First-principles data

crystal; symmetry; method; remark; enthalpy of mixing ΔH_mix with respect to pure Fm-3m platinum and Fm-3m copper [meV atom⁻¹]
CuPt; P4/mmm, #123; PW91; doubtful: it includes the strain energy of another functional's geometry; -125.5